1. α-cristobalite SiO$_2$(101) at a hydroxyl coverage of 4.9 nm⁻² (one OH per silanol Si), reaction Si-O-H* + AlMe3 → Si-O-AlMe2* + CH4 (next cycle's ligand exchange; following O-H* + SiCl4 → O-SiCl3* + HCl and then O-SiCl3* + H2O → O-SiCl2(OH)* + HCl and then O-SiCl2(OH)* + H2O → O-SiCl(OH)2* + HCl and then O-SiCl(OH)2* + H2O → O-Si(OH)3* + HCl; the grafted Si is bonded to one O of the surface), 1.63 nm² supercell: RPBE//r2SCAN+rVV10 (remark: r2SCAN+rVV10 missed its lab check on barriers) activation barrier (from the adsorbed state) 0.39 eV, transition-state energy (relative to the separated reactants) 0.09 eV, reverse barrier (from the adsorbed products) 1.52 eV